Computed values

## amorphous InGaZnO4, O atom (neighbours Ga at 2.05 Å (which has 6 O), In at 2.11 Å (6 O), In at 2.15 Å (3 O), In at 2.25 Å (5 O); 2.14 Å from the defect) at an O vacancy (charge 0; the missing O was bonded to 3 In and 1 Ga; nearest metals In at 1.7 Å, In at 2.2 Å, Ga at 2.2 Å, In at 2.3 Å and Ga at 3.5 Å)
LAK with a full core hole on r2SCAN geometries results
remark: such values missed their lab check; a learned potential made the glass; it may ionize in a larger cell
shift in the O K-edge absorption threshold with respect to the same atom without the defect: -0.12 eV
E<sub>centroid</sub>(with defect) − E<sub>centroid</sub>(without defect) for the same atom's O K-edge absorption: -0.21 eV